DFT results

Q: What does WC+SOC give for the (110) Cu1 Hf1 Zr2 surface in P4/mmm, tetragonal (11.1 Å thick film)?
A: The work function Φ is 3.8 eV.

Task: estimate the r2SCAN+SOC result for hafnium-site tin (Sn_Hf) (15-fold site) in Hf3 Se1 in Cmcm, orthorhombic (1/18 substitution) (remark: doubtful: it includes the strain energy of another functional's geometry).
Answer: ΔE_sub 1.0 eV

Task: estimate the r2SCAN+D3(BJ)-ATM+SOC result for a 2D sheet of S4 Sn1 Te1 in C2/m, monoclinic (1 ML).
Answer: IP 6.0 eV

Q: What does PBEsol give for Co4 Ir4 Nb3 Ti1 in Imm2, orthorhombic?
A: The formation energy per atom is -0.5 eV atom⁻¹.